DFT results

Formula & Space group & Case & Theory & Result \\
\hline
Ge$_{2}$CO$_{6}$ & No. 5 & shear strain of +4.5% between the [010] and [100] directions & PBEsol & hole mass (harmonic mean over directions) 3.561 m_e; energy relative to the unstrained cell 2.390 meV/atom; shear stress 1.554 GPa \\
Ti4S6TeSe & Pm & - & PBE+D3(BJ) & density of states within about 0.4 eV of the Fermi level 0.297 states/eV per atom \\